DFT results

compound, symmetry, method, result
Zr3Ni3Ga8, C2/m, r2SCAN, real part of the dielectric function at 633 nm 7.2; ε_2 at 633 nm 24
Ni3Pt2, No. 11, r2SCAN, density of states at the Fermi level 0.76 per eV per atom
Li2PbThBr8, No. 2, r²SCAN shifted to the HSE06 gap + spin-orbit coupling, refractive index for 589 nm light polarised at an angle of 30° to the b-axis 1.92; n(589 nm) at 31° from c 2.01; principal refractive index at 589 nm (47° from a) 2.03
Ba2PuZrO6, Fm-3m, r2SCAN, Pu spin moment magnitude (with SOC) 3.35 Bohr magnetons
PbN2Cl2, No. 12, r²SCAN+rVV10, electric field gradient (EFG) V_zz at lead nuclei 10.9 ×10²¹ V/m²; Pb quadrupolar asymmetry parameter η_Q 0.02; electric field gradient (EFG) V_zz at nitrogen nuclei -11.4 ×10²¹ V/m²; N quadrupolar asymmetry parameter η_Q 0.00; N quadrupolar coupling magnitude 5.64 MHz; highest nuclear quadrupole resonance frequency of nitrogen 4.24 MHz
YRh3P, No. 107, r2SCAN, volume per atom 16.3 Å³ per atom
Sr2Ag4InGe3, P-4m2, r2SCAN, imaginary part of the dielectric constant due to interband transitions at 0.5 eV 82; imaginary part of the dielectric constant due to interband transitions at 0.75 eV 41; imaginary part of the dielectric constant due to interband transitions at 1 eV 24; imaginary part of the dielectric constant due to interband transitions at 1.25 eV 21; imaginary part of the dielectric constant due to interband transitions at 1.5 eV 15; imaginary part of the dielectric constant due to interband transitions at 2 eV 7.6
ZrCo2B2, P21/m, r2SCAN, 4d-projected local density of states at the Fermi level per eV per zirconium atom 0.65; 3d-projected local density of states at the Fermi level per eV per cobalt atom 0.62; 2p-projected local density of states at the Fermi level per eV per boron atom 0.17
barium hexafluoridorhodate(IV) (BaRhF6), No. 148, r2SCAN, volume per atom 15.9 Å³ per atom
Pd5Te2, No. 12, r2SCAN, mass per unit volume 10.7 g/cm3
BaNd2Mn2O7, No. 139, r²SCAN+U, number of electrons in occupied 5p states per Ba atom 5.9; E_F-referenced center of mass of the occupied Ba 5p partial DOS -12.35 eV; number of electrons in occupied 5d states per Nd atom 1.2; E_F-referenced center of mass of the occupied Nd 5d partial DOS -4.42 eV; number of electrons in occupied 3d states per Mn atom 4.9; E_F-referenced center of mass of the occupied Mn 3d partial DOS -4.51 eV
Sr2AuAl4Si3, P-4m2, r2SCAN, volume per atom 20.7 Å³ per atom